We ran r²SCAN on an O atom (bonded to 1 In and 2 Ga; 2.61 Å from the defect) at an O vacancy holding one H (charge +1; as H on metal; the missing O was bonded to 2 In, 1 Ga and 1 Zn; nearest metals In at 2.0 Å, Zn at 2.1 Å, Ga at 2.2 Å, In at 2.8 Å and Zn at 3.2 Å) in InGaZnO4 (amorphous) (remark: such values missed their lab check; a learned potential made the glass) and found that its ¹⁷O quadrupole coupling constant (C_Q) is 6.37 MHz and its asymmetry parameter η of the electric field gradient tensor is 0.47.